[HSE06] monoclinic ZrO2, defect pair of a N atom occupying an O lattice site and a La atom occupying a Zr lattice site, charge +1, spin 1/2, on the O site with 3 Zr at a mean 2.09 Å, about C1 symmetry, nucleus: Zr with 7 O at 2.04 to 2.31 Å, 3.15 Å from the atom with the most spin (remark: the isotropic part lacks core polarization): anisotropic component (A∥ − A_iso)/2 of the ⁹¹Zr hyperfine tensor = -2.76 MHz
[HSE06 on r2SCAN geometries] amorphous In-Ga-Zn oxide (In:Ga:Zn = 1:4:1), O atom (bonded to 2 Ga and 1 Zn; to 2 Ga without the defect; 3.54 Å from the defect) at interstitial H (charge -1; as a hydroxyl; nearest metals Ga at 2.3 Å, Ga at 2.5 Å, Ga at 2.5 Å, Ga at 2.9 Å and In at 3.3 Å) (remark: such values missed their lab check; a learned potential made the glass; metals trap two of the electrons, and in HSE06 such forms are almost never as stable as charge +1; includes a lasting rearrangement of the glass): electric quadrupole coupling constant C_Q of the O-17 nucleus = 5.36 MHz
[r2SCAN with a full core hole] InGaZnO4 in a low-density amorphous state at 5.53 g/cm³, O atom (neighbours Zn at 1.89 Å (which has 4 O), In at 2.06 Å (6 O), In at 2.11 Å (6 O)), defect-free, quenched sample 8, 1 eV broadening, energy scale calibrated to ZnO's measured peak (remark: such values missed their lab check; a learned potential made the glass): O K-edge XANES onset energy at σ = 0.25 Mb = 531.66 eV, O K-edge XAS centroid (528–548 eV) = 538.29 eV, O K-edge XAS peak position (1st of 2 peaks) = 534.2 eV, absorption peak position E_peak at the O K edge (peak 2 of 2) = 538.0 eV
[HSE06 on r2SCAN geometries] amorphous In-Ga-Zn oxide (In:Ga:Zn = 1:1:4), H atom (of a hydroxyl; nearest O at 0.986 and 1.82 Å; its O has Ga at 1.87 Å (which has 4 O), Zn at 2.10 Å (4 O), Zn at 2.25 Å (4 O)) at interstitial H (charge -1; as a hydroxyl; nearest metals Ga at 2.4 Å, Ga at 2.6 Å, Ga at 2.6 Å, Zn at 2.7 Å and Zn at 2.8 Å) (remark: such values missed their lab check, which had only other elements; a learned potential made the glass; it may ionize in a larger cell; metals trap two of the electrons, and in HSE06 such forms are almost never as stable as charge +1; includes a lasting rearrangement of the glass): ²H quadrupole coupling constant C_Q = 0.227 MHz, η (EFG) = 0.08
[harmonic transition-state theory on rev-vdW-DF2] Al(acac)(CH3) → Al(CH3) + acac, all adsorbed on Mo(111), acac: acetylacetonate (remark: this method missed its lab check on barriers): 200 °C forward rate constant, log10(k/s⁻¹) = -2.7, 300 °C forward rate constant, log10(k/s⁻¹) = 0.4, 400 °C forward rate constant, log10(k/s⁻¹) = 2.5, log10 k_b (s⁻¹ per site, unit coverages) at 300 °C = 1.6
[RPBE ΔSCF on r2SCAN+rVV10 geometries] bare C54-TiSi2(001), C atom (in C6MoO5; bonded to O and Mo; C-O 1.18 Å, C-Mo 2.02 Å) of reacted Mo(CO)6 (split into C6MoO5 (on Si and Ti) and O (on Si and Ti)), coverage 0.64 per nm² (remark: not checked against measurements; the thin slab distorts; the surface is metastable, as it has a lower form; other products may be lower): C 1s core-level shift (work function of the adsorbate-free surface added) with respect to C bound to O and Mo in gaseous molybdenum hexacarbonyl = -3.29 eV
[HSE06 on r2SCAN geometries] amorphous GaZnO_x (Ga/Zn = 1/2), O atom (bonded to 1 Ga and 3 Zn at 1.88 to 2.22 Å), defect-free, quenched sample 6 (remark: such values missed their lab check; a learned potential made the glass): electric quadrupole coupling constant C_Q of the O-17 nucleus = -2.71 MHz
[r2SCAN] amorphous In-Ga oxide (In:Ga = 1:2), In atom (bonded to 5 O; 2.50 Å from the defect) at interstitial H (charge -1; as a hydroxyl; nearest metals Ga at 2.3 Å, In at 2.5 Å, In at 2.5 Å, In at 2.8 Å and Ga at 3.1 Å) (remark: such values missed their lab check, which had only other elements; a learned potential made the glass; metals trap two of the electrons, and in HSE06 such forms are almost never as stable as charge +1; includes a lasting rearrangement of the glass): C_Q(¹¹⁵In) = 214 MHz, η (EFG) = 0.62
[HSE06] AlN, defect pair of a Li atom occupying an Al lattice site and a Ca atom occupying an Al lattice site, charge 0, spin 1/2, about C1 symmetry, nucleus: N with 1 N at 1.39 Å, 2 Al at 1.95 to 1.96 Å and 1 Li at 1.96 Å, 1.39 Å from the atom with the most spin: PAW-sphere p spin population of the atom = 0.268 electrons
[r2SCAN+rVV10//rev-vdW-DF2] reaction Al(MeCp)Cl* → Al(MeCp)* + Cl* on Al-terminated D023-ZrAl3(110) (remark: this method puts whole depositions too far uphill): reaction energy with each species adsorbed separately = -0.10 eV
[HSE06 on r2SCAN geometries] amorphous In-Ga-Zn-O (In:Ga:Zn = 2:1:2), In atom (bonded to 6 O; 3.89 Å from the defect) at an O vacancy (charge 0; the missing O was bonded to 1 In and 3 Zn; nearest metals Zn at 1.5 Å, In at 1.9 Å, Zn at 2.3 Å, Zn at 2.5 Å and Zn at 3.7 Å) (remark: such values missed their lab check, which had only other elements; a learned potential made the glass; the sign means little, as η is near 1): C_Q(¹¹⁵In) = 138 MHz
[r2SCAN on HSE06 geometries] ordered Hf0.5Zr0.5O2 [Pc, #7], defect pair of an Y atom occupying a Hf lattice site and a C atom occupying an O lattice site, polar orthorhombic phase, Hf and Zr in alternate (001) planes, charge 0, spin 1/2, on the O site with 2 Hf and 2 Zr at a mean 2.19 Å, about C1 symmetry, nucleus: Hf with 6 O at 2.07 to 2.24 Å and 1 C at 2.41 Å, 2.41 Å from the atom with the most spin (remark: this charge is never the stable one; the isotropic part lacks core polarization): isotropic hyperfine coupling constant of ¹⁷⁷Hf = 61.6 MHz, axial part (A∥ − A_iso)/2 of the ¹⁷⁷Hf hyperfine tensor = 5.87 MHz